First-principles data

With r2SCAN+rVV10, we obtain for Ag7SbTe6 (R3) a formation enthalpy of -0.03 eV atom⁻¹. Calculations on monoclinic Na3CrNp2N6 (C2/m) with r2SCAN yield a formation enthalpy of -0.92 eV atom⁻¹.